Calculated properties

Crystal; Space group; Method; Remark; Result
ScYRb2Se4; P2/m; PET-OMAD-S (machine-learned potential); -; "arithmetic mean of the Voigt and Reuss shear moduli 23.86 GPa; modulus of elasticity (Hill average) 59.64 GPa; ν (Hill average) 0.250; longitudinal wave velocity of the polycrystalline aggregate 3.954 km s⁻¹; transverse elastic wave velocity in the polycrystal 2.284 km s⁻¹; Debye temperature from elastic constants 248.1 K"
AuRh3; P-6m2; PET-OMat-S (machine-learned potential); -; "arithmetic mean of the Voigt and Reuss shear moduli 62.63 GPa; modulus of elasticity (Hill average) 169.9 GPa; elastic stiffness coefficient c11 322.2 GPa; elastic stiffness coefficient c12 146.8 GPa; elastic stiffness coefficient c13 134.2 GPa; elastic stiffness coefficient c33 297.8 GPa"
Cu2KSbSe4; I-42m; hybrid DFT (HSE06); -; "arithmetic mean of the Voigt and Reuss shear moduli 8.09 GPa; modulus of elasticity (Hill average) 22.59 GPa; elastic stiffness coefficient c11 55.43 GPa; elastic stiffness coefficient c12 45.52 GPa; elastic stiffness coefficient c13 31.88 GPa; elastic stiffness coefficient c33 32.35 GPa"
HgZnCd4Se6; Cm; PET-OMAD-S (machine-learned potential); -; "arithmetic mean of the Voigt and Reuss shear moduli 16.16 GPa; modulus of elasticity (Hill average) 43.96 GPa; highest Gamma-point phonon wavenumber of the calculated cell 205.2 cm-1; alloy formation enthalpy from the P3m1 parent compounds Cd2HgSe3 and Cd2ZnSe3 -1.370 meV atom⁻¹; ν (Hill average) 0.360; longitudinal wave velocity of the polycrystalline aggregate 3.493 km s⁻¹"
Be3HgSTe3; Amm2; MACE-MPA-0 (machine-learned potential); -; "arithmetic mean of the Voigt and Reuss shear moduli 30.25 GPa; modulus of elasticity (Hill average) 78.13 GPa; ν (Hill average) 0.291; longitudinal wave velocity of the polycrystalline aggregate 4.273 km s⁻¹; transverse elastic wave velocity in the polycrystal 2.319 km s⁻¹; Debye temperature from elastic constants 268.2 K"
MoPdZn2; P4/mmm; PET-OMat-S (machine-learned potential); -; "arithmetic mean of the Voigt and Reuss shear moduli 55.82 GPa; modulus of elasticity (Hill average) 149.0 GPa; elastic stiffness coefficient c11 264.9 GPa; elastic stiffness coefficient c12 87.03 GPa; elastic stiffness coefficient c13 119.4 GPa; elastic stiffness coefficient c33 181.9 GPa"
HgSb2S4; C2/m; DFT (PBEsol); -; "arithmetic mean of the Voigt and Reuss shear moduli 13.15 GPa; modulus of elasticity (Hill average) 34.26 GPa; ν (Hill average) 0.303; longitudinal wave velocity of the polycrystalline aggregate 2.879 km s⁻¹; transverse elastic wave velocity in the polycrystal 1.530 km s⁻¹"
PdPt7Si4; I-42m; MACE-MPA-0 (machine-learned potential); -; "arithmetic mean of the Voigt and Reuss shear moduli 48.88 GPa; modulus of elasticity (Hill average) 134.8 GPa; highest Gamma-point phonon wavenumber of the calculated cell 374.0 cm-1; ν (Hill average) 0.378; longitudinal wave velocity of the polycrystalline aggregate 4.219 km s⁻¹; transverse elastic wave velocity in the polycrystal 1.866 km s⁻¹"
BiMgLi; P63mc; DFT (PBEsol); -; "arithmetic mean of the Voigt and Reuss shear moduli 11.91 GPa; modulus of elasticity (Hill average) 31.52 GPa; elastic stiffness coefficient c11 55.11 GPa; elastic stiffness coefficient c12 33.55 GPa; elastic stiffness coefficient c13 17.08 GPa; elastic stiffness coefficient c33 35.45 GPa"
AlCdAsO; Pca21; PBEsol0; -; "arithmetic mean of the Voigt and Reuss shear moduli 28.80 GPa; modulus of elasticity (Hill average) 77.59 GPa; highest Gamma-point phonon wavenumber of the calculated cell 692.1 cm-1; ν (Hill average) 0.347; longitudinal wave velocity of the polycrystalline aggregate 4.856 km s⁻¹; transverse elastic wave velocity in the polycrystal 2.351 km s⁻¹"
LaPbSbO6; P312; PET-MAD-S 1.6 (machine-learned potential); -; "arithmetic mean of the Voigt and Reuss shear moduli 50.90 GPa; modulus of elasticity (Hill average) 134.4 GPa; elastic stiffness coefficient c11 232.1 GPa; elastic stiffness coefficient c12 125.7 GPa; elastic stiffness coefficient c13 84.58 GPa; elastic stiffness coefficient c33 136.2 GPa"
magnesium gallium selenide; I-42m; PET-MAD-S 1.6 (machine-learned potential); -; "arithmetic mean of the Voigt and Reuss shear moduli 22.10 GPa; modulus of elasticity (Hill average) 55.95 GPa; elastic stiffness coefficient c11 62.07 GPa; elastic stiffness coefficient c12 42.16 GPa; elastic stiffness coefficient c13 25.21 GPa; elastic stiffness coefficient c33 54.38 GPa"
Hg2CdMg3Se2Te4; P1; PET-OMat-S (machine-learned potential); -; "arithmetic mean of the Voigt and Reuss shear moduli 13.62 GPa; modulus of elasticity (Hill average) 36.37 GPa; highest Gamma-point phonon wavenumber of the calculated cell 267.0 cm-1; alloy formation enthalpy from the Cm parent compounds Cd2HgSeTe2 and Mg2HgSeTe2 -3.214 meV atom⁻¹; ν (Hill average) 0.335; longitudinal wave velocity of the polycrystalline aggregate 3.230 km s⁻¹"
CSi2Ge3; Imm2; PET-OMAD-S (machine-learned potential); -; "arithmetic mean of the Voigt and Reuss shear moduli 58.97 GPa; modulus of elasticity (Hill average) 147.5 GPa; ν (Hill average) 0.251; empirically predicted hardness HV 8.905 GPa; longitudinal wave velocity of the polycrystalline aggregate 6.297 km s⁻¹; transverse elastic wave velocity in the polycrystal 3.631 km s⁻¹"
LaThN2I; P21/m; DFT (PBEsol); -; "arithmetic mean of the Voigt and Reuss shear moduli 17.69 GPa; modulus of elasticity (Hill average) 47.51 GPa; ν (Hill average) 0.343; longitudinal wave velocity of the polycrystalline aggregate 3.252 km s⁻¹; transverse elastic wave velocity in the polycrystal 1.589 km s⁻¹"
barium tungstate; P21/m; DFT (PBEsol); -; "arithmetic mean of the Voigt and Reuss shear moduli 44.07 GPa; modulus of elasticity (Hill average) 105.8 GPa; relative energy E_rel (reference: I41/a structure) 46.92 meV atom⁻¹; ν (Hill average) 0.201; longitudinal wave velocity of the polycrystalline aggregate 4.000 km s⁻¹"
K2Rb2SeTe; R3m; MACE-MPA-0 (machine-learned potential); -; "arithmetic mean of the Voigt and Reuss shear moduli 6.72 GPa; modulus of elasticity (Hill average) 17.20 GPa; highest Gamma-point phonon wavenumber of the calculated cell 107.3 cm-1; alloy formation enthalpy from the R-3m parent compounds Rb4SeTe and K4SeTe 6.427 meV atom⁻¹; ν (Hill average) 0.279; longitudinal wave velocity of the polycrystalline aggregate 2.831 km s⁻¹"
Cs2S2O5; P1; SevenNet-l3i5 (machine-learned potential); -; "arithmetic mean of the Voigt and Reuss shear moduli 4.37 GPa; modulus of elasticity (Hill average) 11.65 GPa; highest Gamma-point phonon wavenumber of the calculated cell 1072 cm-1; ν (Hill average) 0.332; longitudinal wave velocity of the polycrystalline aggregate 2.403 km s⁻¹; transverse elastic wave velocity in the polycrystal 1.205 km s⁻¹"
Pb2SbAsO4I2; Amm2; MACE-MPA-0+D3(BJ) (machine-learned potential); -; "arithmetic mean of the Voigt and Reuss shear moduli 11.30 GPa; modulus of elasticity (Hill average) 31.59 GPa; highest Gamma-point phonon wavenumber of the calculated cell 575.2 cm-1; ν (Hill average) 0.398; longitudinal wave velocity of the polycrystalline aggregate 3.019 km s⁻¹; transverse elastic wave velocity in the polycrystal 1.244 km s⁻¹"
PtPdCu8; P4/m; MACE-MPA-0 (machine-learned potential); -; "arithmetic mean of the Voigt and Reuss shear moduli 48.83 GPa; modulus of elasticity (Hill average) 131.8 GPa; elastic stiffness coefficient c11 199.9 GPa; elastic stiffness coefficient c12 110.6 GPa; elastic stiffness coefficient c13 130.0 GPa; elastic stiffness coefficient c33 179.1 GPa"
CdCu2GeS2Te2; Fmm2; PET-MAD-S 1.6 (machine-learned potential); -; "arithmetic mean of the Voigt and Reuss shear moduli 21.66 GPa; modulus of elasticity (Hill average) 57.88 GPa; ν (Hill average) 0.336; longitudinal wave velocity of the polycrystalline aggregate 4.004 km s⁻¹; transverse elastic wave velocity in the polycrystal 1.990 km s⁻¹; Debye temperature from elastic constants 230.6 K"
MgTi2Zn; P4mm; MACE-MPA-0 (machine-learned potential); doubtful: it relaxed to a cell whose proportions differ from the given one's by over 8%; "arithmetic mean of the Voigt and Reuss shear moduli 36.72 GPa; modulus of elasticity (Hill average) 95.57 GPa; elastic stiffness coefficient c11 153.7 GPa; elastic stiffness coefficient c12 25.53 GPa; elastic stiffness coefficient c13 69.54 GPa; elastic stiffness coefficient c33 89.68 GPa"
Sc3GaSe3Te3; Pm; rVV10; -; "arithmetic mean of the Voigt and Reuss shear moduli 17.48 GPa; modulus of elasticity (Hill average) 44.00 GPa; ν (Hill average) 0.259"
AlRhTi; P63/mmc; MACE-MPA-0 (machine-learned potential); -; "arithmetic mean of the Voigt and Reuss shear moduli 40.13 GPa; modulus of elasticity (Hill average) 111.0 GPa; elastic stiffness coefficient c11 286.9 GPa; elastic stiffness coefficient c12 151.7 GPa; elastic stiffness coefficient c13 96.50 GPa; elastic stiffness coefficient c33 200.0 GPa"
W2InCsO8; P-3m1; PET-OMat-S (machine-learned potential); -; "arithmetic mean of the Voigt and Reuss shear moduli 18.59 GPa; modulus of elasticity (Hill average) 44.88 GPa; elastic stiffness coefficient c11 70.76 GPa; elastic stiffness coefficient c12 27.90 GPa; elastic stiffness coefficient c13 12.32 GPa; elastic stiffness coefficient c33 23.71 GPa"
KRbZnSe2; Ima2; DFT (PBEsol); -; "arithmetic mean of the Voigt and Reuss shear moduli 9.97 GPa; modulus of elasticity (Hill average) 26.07 GPa; highest Gamma-point phonon wavenumber of the calculated cell 222.0 cm-1; alloy formation enthalpy from the Ibam parent compounds K2ZnSe2 and Rb2ZnSe2 3.332 meV atom⁻¹; ν (Hill average) 0.307; longitudinal wave velocity of the polycrystalline aggregate 3.054 km s⁻¹"
LaMo5; P4/mmm; PET-OMat-S (machine-learned potential); -; "arithmetic mean of the Voigt and Reuss shear moduli 41.76 GPa; modulus of elasticity (Hill average) 114.5 GPa; elastic stiffness coefficient c11 278.8 GPa; elastic stiffness coefficient c12 103.5 GPa; elastic stiffness coefficient c13 93.62 GPa; elastic stiffness coefficient c33 207.7 GPa"
ordered CdSnP0.5As1.5; C2; DFT (r2SCAN); -; "arithmetic mean of the Voigt and Reuss shear moduli 27.11 GPa; modulus of elasticity (Hill average) 70.30 GPa; ν (Hill average) 0.296; longitudinal wave velocity of the polycrystalline aggregate 4.166 km s⁻¹; transverse elastic wave velocity in the polycrystal 2.241 km s⁻¹; Debye temperature from elastic constants 246.5 K"
ordered Mg0.25Cd0.25Zn0.5Se; Amm2; MACE-MPA-0 (machine-learned potential); -; "arithmetic mean of the Voigt and Reuss shear moduli 18.90 GPa; modulus of elasticity (Hill average) 50.14 GPa; ν (Hill average) 0.327; longitudinal wave velocity of the polycrystalline aggregate 3.979 km s⁻¹; transverse elastic wave velocity in the polycrystal 2.018 km s⁻¹; Debye temperature from elastic constants 227.0 K"
AlWO4; C2/m; DFT (PBEsol); -; "arithmetic mean of the Voigt and Reuss shear moduli 143.6 GPa; modulus of elasticity (Hill average) 362.9 GPa; ν (Hill average) 0.264; longitudinal wave velocity of the polycrystalline aggregate 7.648 km s⁻¹; transverse elastic wave velocity in the polycrystal 4.332 km s⁻¹"
SnGeC4; P3m1; PET-OMAD-S (machine-learned potential); -; "arithmetic mean of the Voigt and Reuss shear moduli 45.62 GPa; modulus of elasticity (Hill average) 123.8 GPa; elastic stiffness coefficient c11 293.8 GPa; elastic stiffness coefficient c12 92.08 GPa; elastic stiffness coefficient c13 78.16 GPa; elastic stiffness coefficient c33 228.1 GPa"
AlPdBaSi2; I4mm; SevenNet-l3i5 (machine-learned potential); -; "arithmetic mean of the Voigt and Reuss shear moduli 28.24 GPa; modulus of elasticity (Hill average) 75.83 GPa; elastic stiffness coefficient c11 113.9 GPa; elastic stiffness coefficient c12 51.65 GPa; elastic stiffness coefficient c13 66.75 GPa; elastic stiffness coefficient c33 129.2 GPa"